Calculated properties

DFT (PBEsol) run on InGa2PAs2 in I-4m2 finished: D_calc = 5.125 g cm⁻³, mean nearest-neighbour distance = 2.451 Å, lattice parameter a = 4.038 Å, lattice parameter c = 17.29 Å, average distance from the As site to its 4 nearest neighbors = 2.523 Å
DFT (PBEsol) run on Ag5Au3Sb4 in Pmm2 finished: D_calc = 11.37 g cm⁻³, mean nearest-neighbour distance = 2.913 Å, lattice parameter a = 4.106 Å, unit-cell edge length b = 4.317 Å, lattice parameter c = 13.32 Å, mean radius of the first coordination shell around the gold site = 3.008 Å
DFT (PBE) run on ordered Sr0.5Ba0.5TiO3 in Fm-3m finished: D_calc = 5.455 g cm⁻³, mean nearest-neighbour distance = 2.159 Å, lattice parameter a = 7.976 Å, average distance from the Ba site to its 12 nearest neighbors = 2.820 Å
DFT (PBEsol) run on Sr3ZrSn2O9 in Pmm2 finished: D_calc = 5.977 g cm⁻³, mean nearest-neighbour distance = 2.184 Å, lattice parameter a = 4.088 Å, unit-cell edge length b = 12.20 Å, lattice parameter c = 4.096 Å, mean radius of the first coordination shell around the strontium site = 2.848 Å